DFT results

Within SevenNet-0 (machine-learned potential), the (110) surface of MgZn2Te3 (C2221) (17.7 Å film) is found to have a surface energy γ of 0.3 J/m².
ordered Cd0.5Hg0.5Se (010) (Cm) (thickness t = 10.8 Å) was studied in HISS (remark: doubtful: it includes the strain energy of another functional's geometry), where its surface energy γ equals 0.3 J/m².